DFT results

compound, system, method, remark, result
amorphous Si3N4 surface with 4.3 NH2 nm⁻² and 4.3 NH nm⁻², "tris(acetylacetonato)ruthenium adsorbed on a full inhibitor layer of acetic acid (bound by AcOH + NH2* → C2H3O2* + NH3; 4.3 per nm²), less one molecule per cell,, simulation cell cross-section 1.16 nm²", transition-state theory on rev-vdW-DF2//r2SCAN+rVV10, not checked against measurements; one patch of a glass that a learned potential made; the slab has a lower form; with estimated vibrations, Arrhenius activation energy of molecular desorption (250 °C) 0.94 eV; log10 of the rate constant of molecular desorption in s⁻¹ (150 °C) 8.0; log10 of the rate constant of molecular desorption in s⁻¹ (250 °C) 10.2; log10 of the rate constant of molecular desorption in s⁻¹ (350 °C) 11.6
amorphous SiO2 with 4.1 OH per 100 Å² of surface, "tricarbonyl(2,3-dimethylbutadiene)ruthenium adsorbed on a full inhibitor layer of acetic acid (bound by AcOH + OH* → C2H3O2* + H2O; 3.4 per nm²), less one molecule per cell,, simulation cell cross-section 1.45 nm²", transition-state theory on ωB97M-V//r2SCAN+rVV10, not checked against measurements; one patch of a glass that a learned potential made; the slab has a lower form; with estimated vibrations, Arrhenius activation energy of molecular desorption (250 °C) 0.66 eV; log10 of the rate constant of molecular desorption in s⁻¹ (150 °C) 10.5; log10 of the rate constant of molecular desorption in s⁻¹ (250 °C) 12.0; log10 of the rate constant of molecular desorption in s⁻¹ (350 °C) 13.1
Mo(110) (clean surface), "TaCl5 adsorbed on a full inhibitor layer of (dimethylamino)trimethylsilane (bound by SiMe3(NMe2) → SiC5H14N* + ½ H2; 2.0 per nm²), simulation cell cross-section 1.54 nm²", transition-state theory on r2SCAN+rVV10, not checked against measurements; with estimated vibrations, Arrhenius activation energy of molecular desorption (400 °C) 1.00 eV; log10 of the prefactor of molecular desorption in s⁻¹ (400 °C) 17.6; log10 of the rate constant of molecular desorption in s⁻¹ (250 °C) 8.0; log10 of the rate constant of molecular desorption in s⁻¹ (400 °C) 10.1; log10 of the rate constant of molecular desorption in s⁻¹ (550 °C) 11.5
bare Ru(0001), "butanethiol adsorbed, 1.01 nm² cell", transition-state theory on optB88-vdW//r2SCAN+rVV10, not checked against measurements, Arrhenius activation energy of molecular desorption (250 °C) 1.65 eV; log10 of the rate constant of molecular desorption in s⁻¹ (150 °C) -1.4; log10 of the rate constant of molecular desorption in s⁻¹ (250 °C) 2.4; log10 of the rate constant of molecular desorption in s⁻¹ (350 °C) 4.9; log10 of the rate constant of molecular desorption in s⁻¹ (450 °C) 6.7
clean TiN(100) surface, "1,2,4-triazole adsorbed, simulation cell cross-section 1.16 nm²", transition-state theory on rev-vdW-DF2//r2SCAN+rVV10, not checked against measurements, Arrhenius activation energy of molecular desorption (250 °C) 0.93 eV; log10 of the rate constant of molecular desorption in s⁻¹ (150 °C) 5.8; log10 of the rate constant of molecular desorption in s⁻¹ (250 °C) 7.9; log10 of the rate constant of molecular desorption in s⁻¹ (350 °C) 9.4; log10 of the rate constant of molecular desorption in s⁻¹ (450 °C) 10.4
"Cu2O(100) with bridging OH at an areal density of 5.6/nm², standing in for copper's native oxide", "tetrakis(dimethylamido)titanium adsorbed, simulation cell cross-section 1.43 nm²", transition-state theory on HSE06-D3(BJ)//r2SCAN+rVV10, not checked against measurements, Arrhenius activation energy of molecular desorption (250 °C) 1.16 eV; log10 of the rate constant of molecular desorption in s⁻¹ (150 °C) 5.0; log10 of the rate constant of molecular desorption in s⁻¹ (250 °C) 7.7; log10 of the rate constant of molecular desorption in s⁻¹ (350 °C) 9.5; log10 of the rate constant of molecular desorption in s⁻¹ (450 °C) 10.8
amorphous HfO2 with 6.7 OH per 100 Å² of surface, "tetrakis(tert-butoxo)hafnium adsorbed on a full inhibitor layer of butanethiol (bound by BuSH + OH* → C4H9S* + H2O; 3.3 per nm²), less one molecule per cell,, simulation cell cross-section 1.19 nm²", transition-state theory on optB88-vdW//r2SCAN+rVV10, not checked against measurements; crowded by its periodic images; one patch of a glass that a learned potential made; with estimated vibrations, Arrhenius activation energy of molecular desorption (250 °C) 1.32 eV; log10 of the rate constant of molecular desorption in s⁻¹ (150 °C) 5.1; log10 of the rate constant of molecular desorption in s⁻¹ (250 °C) 8.1; log10 of the rate constant of molecular desorption in s⁻¹ (350 °C) 10.2
W(110) (clean surface), "MoCl5 adsorbed on a full inhibitor layer of benzotriazole (bound by benzotriazole → C6H5N3*; 2.0 per nm²), less one molecule per cell,, simulation cell cross-section 1.48 nm²", transition-state theory on r2SCAN+rVV10, not checked against measurements; with estimated vibrations, Arrhenius activation energy of molecular desorption (400 °C) 6.68 eV; log10 of the prefactor of molecular desorption in s⁻¹ (400 °C) 18.7; log10 of the rate constant of molecular desorption in s⁻¹ (250 °C) -45.7; log10 of the rate constant of molecular desorption in s⁻¹ (400 °C) -31.4; log10 of the rate constant of molecular desorption in s⁻¹ (550 °C) -22.3
amorphous Al2O3 with 7.2 OH per nm², "HfCl4 adsorbed on a full inhibitor layer of (dimethylamino)trimethylsilane (bound by SiMe3(NMe2) + H* → SiC3H9* + C2H7N; 2.7 per nm²), less one molecule per cell,, 1.11 nm² cell", transition-state theory on r2SCAN+rVV10, not checked against measurements; one patch of a glass that a learned potential made; the slab has a lower form; with estimated vibrations, Arrhenius activation energy of molecular desorption (250 °C) 1.83 eV; log10 of the prefactor of molecular desorption in s⁻¹ (250 °C) 18.4; log10 of the rate constant of molecular desorption in s⁻¹ (150 °C) -3.4; log10 of the rate constant of molecular desorption in s⁻¹ (250 °C) 0.8; log10 of the rate constant of molecular desorption in s⁻¹ (350 °C) 3.6
Cu(111) (clean surface), "tricarbonyl(1,3-cyclohexadiene)ruthenium adsorbed, simulation cell cross-section 0.88 nm²", transition-state theory on optB88-vdW//r2SCAN+rVV10, "not checked against measurements; a lower, reacted state exists", Arrhenius activation energy of molecular desorption (250 °C) 0.61 eV; log10 of the rate constant of molecular desorption in s⁻¹ (150 °C) 11.1; log10 of the rate constant of molecular desorption in s⁻¹ (250 °C) 12.5
"Si(100)-(2×1), with one H on each dimer atom", "(benzene)(1,3-cyclohexadiene)ruthenium adsorbed, 1.18 nm² cell", transition-state theory on rev-vdW-DF2//r2SCAN+rVV10, not checked against measurements, Arrhenius activation energy of molecular desorption (250 °C) 0.45 eV; log10 of the rate constant of molecular desorption in s⁻¹ (150 °C) 11.9; log10 of the rate constant of molecular desorption in s⁻¹ (250 °C) 13.0
amorphous InGaZnO4 with 6.9 OH per 100 Å² of surface, "HfCl4 adsorbed on a full inhibitor layer of aniline (bound by aniline + OH* → C6H6N* + H2O; 4.3 per nm²), less one molecule per cell,, simulation cell cross-section 1.16 nm²", transition-state theory on r2SCAN+rVV10, not checked against measurements; one patch of a glass that a learned potential made; the slab has a lower form; with estimated vibrations, Arrhenius activation energy of molecular desorption (250 °C) 1.26 eV; log10 of the prefactor of molecular desorption in s⁻¹ (250 °C) 19.0; log10 of the rate constant of molecular desorption in s⁻¹ (150 °C) 4.0; log10 of the rate constant of molecular desorption in s⁻¹ (250 °C) 6.9; log10 of the rate constant of molecular desorption in s⁻¹ (350 °C) 8.8
"hydroxylated ZrO2(-111) in the monoclinic phase, with 4.5 bridging OH/nm²", "tetrakis(dimethylamido)molybdenum adsorbed, simulation cell cross-section 1.33 nm²", transition-state theory on HSE06-D3(BJ)//r2SCAN+rVV10, not checked against measurements; includes a rearrangement of the surface, Arrhenius activation energy of molecular desorption (250 °C) 1.65 eV; log10 of the rate constant of molecular desorption in s⁻¹ (150 °C) 2.7; log10 of the rate constant of molecular desorption in s⁻¹ (250 °C) 6.5; log10 of the rate constant of molecular desorption in s⁻¹ (350 °C) 9.1; log10 of the rate constant of molecular desorption in s⁻¹ (450 °C) 10.9
hydroxylated (0001) face of hexagonal wurtzite ZnO with OH in bridging positions at 5.6 groups per nm², "(dimethylamino)trimethylsilane adsorbed, simulation cell cross-section 1.08 nm²", transition-state theory on optB88-vdW//r2SCAN+rVV10, not checked against measurements; includes a rearrangement of the surface; the polar slab has an unscreened field, Arrhenius activation energy of molecular desorption (250 °C) 0.78 eV; log10 of the rate constant of molecular desorption in s⁻¹ (150 °C) 9.7; log10 of the rate constant of molecular desorption in s⁻¹ (250 °C) 11.5; log10 of the rate constant of molecular desorption in s⁻¹ (350 °C) 12.7
"bare Ge(100), with buckled dimers (p(2×2))", "SiHCl3 adsorbed, 1.28 nm² cell", transition-state theory on r2SCAN+rVV10, -, Arrhenius activation energy of molecular desorption (250 °C) 0.37 eV; log10 of the prefactor of molecular desorption in s⁻¹ (250 °C) 16.0; log10 of the rate constant of molecular desorption in s⁻¹ (150 °C) 11.5; log10 of the rate constant of molecular desorption in s⁻¹ (250 °C) 12.4; log10 of the rate constant of molecular desorption in s⁻¹ (350 °C) 12.9
"disordered RuO2/Ru(0001) with 3.8 OH nm⁻², a stand-in for ruthenium's native oxide", "tetrakis(dimethylamido)hafnium adsorbed, simulation cell cross-section 1.57 nm²", transition-state theory on optB88-vdW//r2SCAN+rVV10, not checked against measurements; a structure isn't fully relaxed; includes a change of the surface's moments; includes a rearrangement of the surface; its electronic state is in doubt; one patch of a glass that a learned potential made, Arrhenius activation energy of molecular desorption (250 °C) 3.22 eV; log10 of the rate constant of molecular desorption in s⁻¹ (150 °C) -15.7; log10 of the rate constant of molecular desorption in s⁻¹ (250 °C) -8.4; log10 of the rate constant of molecular desorption in s⁻¹ (350 °C) -3.4; log10 of the rate constant of molecular desorption in s⁻¹ (450 °C) 0.2